Task: estimate the PET-OMAD-S (machine-learned potential) result for CdZn2Se3(11-20) in No. 156 (4.0 Å thick film).
Answer: surface energy σ 0.3 J/m²

Q: What does PET-OMat-S (machine-learned potential) give for the (010) surface of ZrPtSi in Pnma (7.8 Å film)?
A: The surface energy σ is 2.1 J/m².

Task: estimate the DFT-LDA result for W(111) (7.4 Å thick film).
Answer: surface energy σ 4.1 J/m²
In the lab, W (Im-3m) shows a mean surface energy of 2.8 J/m² (solid-vapor surface).

Q: What does SCAN give for LiAgF2(110) in No. 31 (8.5 Å thick film) (remark: doubtful: it includes the strain energy of another functional's geometry)?
A: The surface energy σ is 0.3 J/m².